compound	space group	method	remark	result
rhombohedral Sr3Sb2O8	No. 166	PET-OMAD-S (machine-learned potential)	without LO-TO splitting	ω_max(Γ) 791 cm^-1
hexagonal BaRh3Ga2	No. 191	SevenNet-0 (machine-learned potential)	-	formation energy from the elements -0.66 eV/atom